At the GGA-PBEsol level, CaSc2ZrO6 in R-3, rhombohedral shows a lowest zone-center optical phonon frequency (negative if imaginary) of 155.5 1/cm.
According to GGA-PBEsol, Li2CdSiSe2STe in Cm, monoclinic (+2.4% biaxial strain in the (001) plane, other dimensions held) has a lowest zone-center optical phonon frequency (negative if imaginary) of 52.90 1/cm, a mean electronic dielectric constant ε_∞ of 6.168 and a directionally averaged long-wavelength refractive index of 2.484.